{"compound": "AuCu2", "space_group": "I4/mmm, No. 139", "method": "MACE-MPA-0 (machine-learned potential)", "formation energy [eV per atom]": 0.0}
{"compound": "Fe6GaAs", "space_group": "P-6m2, No. 187", "system": "spin polarisation off", "method": "GGA-PBE", "lattice constant a [Å]": 5.071, "lattice constant c [Å]": 4.018, "density [g/cm³]": 8.904, "mean distance to the nearest neighbour [Å]": 2.483}
{"compound": "B1 magnesium monosulfide", "system": "[001]–[110] shear strain: +1.8%", "method": "GGA-PBE", "hole mass (harmonic mean over directions) [m_e]": 0.525, "energy relative to the unstrained cell [meV/atom]": 0.976, "shear stress [GPa]": 0.971}
{"compound": "HfZr", "space_group": "P-6m2, No. 187", "method": "LDA", "density of states within about 0.2 eV of the Fermi level [states/eV per atom]": 1.011, "mean Fermi velocity [10⁵ m/s]": 3.142}
{"compound": "Co4Al3Fe", "space_group": "P4/mmm, No. 123", "system": "50% unlike-species pairs, P4/mmm ordering", "method": "GGA-PBE", "calculated band gap [eV]": 0.0}
{"compound": "CdZn5S4Se2", "space_group": "P3m1, No. 156", "system": "under uniaxial strain of +0.8% in the [1-100] direction", "method": "GGA-PBE", "mean electron effective mass [electron masses]": 0.13}
{"compound": "GdNi4P2", "space_group": "P42/mnm, No. 136", "method": "PBE+U", "largest spin moment on one atom [μB]": 6.880}
{"compound": "MgBeSe2", "space_group": "P63mc", "method": "PET-MAD-S 1.6 (machine-learned potential)", "formation energy [eV per atom]": -1.1}
{"compound": "Zn3AlGaO6", "space_group": "R3m, No. 160", "method": "GGA-PBE", "hole mass (harmonic mean over directions) [m_e]": 1.130}
{"compound": "WMoS2Se2", "space_group": "Pm, No. 6", "method": "LDA", "remark": "doubtful", "mean electron effective mass [electron masses]": 0.58}
{"compound": "SnGeS2", "space_group": "Pmc21, No. 26", "system": "at the lattice parameters of PbGeS2", "method": "rev-vdW-DF2", "mean distance to the nearest neighbour [Å]": 2.512, "mean distance from the Sn site to its 8 nearest neighbours [Å]": 3.111}
{"compound": "SnSi4CGe4", "space_group": "Cm", "system": "+1.6% biaxial strain in the (001) plane", "method": "GGA-PBEsol", "density of states within about 0.2 eV of the Fermi level [states/eV per atom]": 0.085, "energy relative to the unstrained cell [meV/atom]": 5.041, "mean in-plane stress, positive in tension [GPa]": 2.564}